Calculated properties

Q: What does PBEsol give for CoB4(010) surface (No. 58) (10.6 Å thick film)?
A: The N(E) within ~0.2 eV of EF is 0.390 states/eV per atom.

Task: estimate the PBE result for MoOS (No. 65).
Answer: N(E) within ~0.2 eV of EF 0.496 states/eV per atom

Task: estimate the revPBE result for the (001) surface of AuSb2 (Pa-3) (13.6 Å film).
Answer: N(E) within ~0.2 eV of EF 0.395 states/eV per atom

Q: What does PBE give for a (11-20) film of LiPt (about 8 Å thick, with indium in place of the outermost lithium)?
A: The N(E) within ~0.2 eV of EF is 0.485 states/eV per atom.